DFT results

We ran PBEsol on GaB2N2As (No. 156) (in the GaB2N2P lattice) and found that its D(E) averaged from about 0.2 eV below to about 0.2 eV above EF is 0.069 states/eV per atom. When silver indium diselenide (No. 166) is calculated with r2SCAN, the D(E) averaged from about 0.2 eV below to about 0.2 eV above EF is 0.215 states/eV per atom, the Fermi velocity averaged over the Fermi surface is 3.658 10⁵ m/s and the relative energy vs. the I-42d polymorph is 68.41 meV per atom. We ran TPSS on dicopper trioxide (No. 224) (in the Ag2O3 lattice) and found that its D(E) averaged from about 0.2 eV below to about 0.2 eV above EF is 1.134 states/eV per atom and its max. atomic spin moment ms is 0.000 Bohr magnetons. When Zr2TiNiSi4 (No. 6) (ε = -3% along [010], all other strain components zero) is calculated with PW91, the D(E) averaged from about 0.2 eV below to about 0.2 eV above EF is 0.512 states/eV per atom. We ran rSCAN on Ti3Al5 (Pmmm) (-1.5% biaxial strain in the (001) plane) and found that its D(E) averaged from about 0.2 eV below to about 0.2 eV above EF is 0.536 states/eV per atom. When PdPt5Ge3 (No. 38) (P = 8 GPa) is calculated with PBEsol, the D(E) averaged from about 0.2 eV below to about 0.2 eV above EF is 0.219 states/eV per atom. When TiWMoAl (No. 216) is calculated with LDA, the D(E) averaged from about 0.2 eV below to about 0.2 eV above EF is 0.999 states/eV per atom and the Fermi velocity averaged over the Fermi surface is 2.614 10⁵ m/s. When NiSi2 (Fm-3m) is calculated with PBE, the D(E) averaged from about 0.2 eV below to about 0.2 eV above EF is 0.295 states/eV per atom and the Fermi velocity averaged over the Fermi surface is 6.661 10⁵ m/s. We ran PBE on CsKCrF6 (No. 216) and found that its D(E) averaged from about 0.2 eV below to about 0.2 eV above EF is 0.844 states/eV per atom, its degree of spin polarisation around EF is 100 % and its max. atomic spin moment ms is 2.061 Bohr magnetons. When AgAl3 (R-3m) is calculated with PBE (remark: doubtful), the D(E) averaged from about 0.2 eV below to about 0.2 eV above EF is 0.364 states/eV per atom. When W2HfSi6 (No. 12) is calculated with LDA, the D(E) averaged from about 0.2 eV below to about 0.2 eV above EF is 0.223 states/eV per atom. We ran r2SCAN on SrCaNb2O6 (No. 123) and found that its D(E) averaged from about 0.2 eV below to about 0.2 eV above EF is 0.254 states/eV per atom.